Simulation summary

C2TaTi in R-3m, dilute solid solution of arsenic
functional: DFT-r2SCAN
heat of solution of As on C's site: 2.35 eV
heat of solution of As on C's site at saturation: 3.15 eV
change of volume by one atom of As on C's site: 12.8 Å³